Calculations on HfCl4 adsorbed on a full inhibitor layer of (dimethylamino)trimethylsilane (bound by SiMe3(NMe2) + H* → SiC3H9* + C2H7N; 2.8 per nm²) on a-SiO2 (4.1 OH/nm²) (A = 1.45 nm², P = 10 Pa) with transition-state theory on optB88-vdW//r2SCAN+rVV10 (remark: not checked against measurements; one patch of a glass that a learned potential made; the slab has a lower form; with estimated vibrations) yield a log10 of the equilibrium fractional coverage by the intact molecule at 250 °C, ignoring reactions of -7.1.
Calculations on (ethylcyclopentadienyl)(pyrrolyl)ruthenium adsorbed on a full inhibitor layer of butanethiol (bound by BuSH → C4H9S* + ½ H2; 5.7 per nm²) on clean Ru(0001) (A = 1.57 nm², P = 10 Pa) with transition-state theory on r2SCAN+rVV10 (remark: not checked against measurements; with estimated vibrations) yield a log10 of the equilibrium fractional coverage by the intact molecule at 250 °C, ignoring reactions of -10.0.
Calculations on acetylacetone (enol) adsorbed on β-Si3N4(0001) with 6.0 × 10¹⁴ cm⁻² OH and 6.0 × 10¹⁴ cm⁻² NH (A = 1.50 nm², P = 10 Pa) with transition-state theory on optB88-vdW//r2SCAN+rVV10 (remark: not checked against measurements; the slab has a lower form) yield a log10 of the equilibrium fractional coverage by the intact molecule at 250 °C, ignoring reactions of -5.3.
Calculations on (diisopropylamino)silane adsorbed on a full inhibitor layer of (dimethylamino)trimethylsilane (bound by SiMe3(NMe2) → SiC5H14N* + ½ H2; 2.0 per nm²) on clean W(110) (A = 1.48 nm², P = 10 Pa) with transition-state theory on optB88-vdW//r2SCAN+rVV10 (remark: not checked against measurements; the inhibitors move aside, over an unknown barrier; with estimated vibrations) yield a log10 of the equilibrium fractional coverage by the intact molecule at 250 °C, ignoring reactions of -4.9.
Calculations on HfCl4 adsorbed on a full inhibitor layer of hexanethiol (bound by HexSH + OH* → C6H13S* + H2O; 4.2 per nm²), less one molecule per cell, on a-HfO2 (6.7 OH/nm²) (A = 1.19 nm², P = 10 Pa) with transition-state theory on optB88-vdW//r2SCAN+rVV10 (remark: not checked against measurements; one patch of a glass that a learned potential made; with estimated vibrations) yield a log10 of the equilibrium fractional coverage by the intact molecule at 250 °C, ignoring reactions of 0.0.
Calculations on bis(cyclopentadienyl)dihydridomolybdenum adsorbed on a full inhibitor layer of acetic acid (bound by AcOH + OH* → C2H3O2* + H2O; 5.4 per nm²) on a-Al2O3 (7.2 OH/nm²) (A = 1.11 nm², P = 10 Pa) with transition-state theory on rev-vdW-DF2//r2SCAN+rVV10 (remark: not checked against measurements; one patch of a glass that a learned potential made; the reference layer relaxed to a lower form; the slab has a lower form; with estimated vibrations) yield a log10 of the equilibrium fractional coverage by the intact molecule at 250 °C, ignoring reactions of -8.7.